Calculated properties

r2SCAN run on BaPbLaF7 (Cm) finished: volume per atom = 16.3 A^3/atom
r2SCAN+rVV10 run on Tl2SnO3 (Pnma) finished: volume per atom = 20.8 A^3/atom
r2SCAN run on MgPtSn (P-62m) finished: volume per atom = 19.1 A^3/atom
r2SCAN run on ordered TaSe0.5S1.5 (P-3m1) finished: volume per atom = 21.2 A^3/atom
HSE06 run on NaSr2As (R-3m) finished: volume per atom = 42.5 A^3/atom
r2SCAN run on NbOCl3·H2O (P21/m) finished: volume per atom = 19.0 A^3/atom
r2SCAN+rVV10 run on Ba2TiTaS6 (P-3m1) finished: volume per atom = 23.0 A^3/atom
r2SCAN run on V2RuSi (F-43m) finished: volume per atom = 13.0 A^3/atom
r2SCAN run on CaIn3 (Pm-3m) finished: volume per atom = 25.7 A^3/atom
r2SCAN run on RhSbAs (P21/c) finished: volume per atom = 19.8 A^3/atom
PBEsol run on Na2Sr2Hg (I4/mmm) finished: volume per atom = 36.7 A^3/atom
r2SCAN run on ScO (Pm-3m) finished: volume per atom = 13.3 A^3/atom